Calculations on Cd3 Mg1 S3 Se1 in P3m1, No. 156 with AM05 yield an atomic volume of 25.4 Å³/atom.
With DFT (PBEsol), we obtain for As2 La1 Ni1 Pd1 in F222, No. 22 an atomic volume of 17.9 Å³/atom.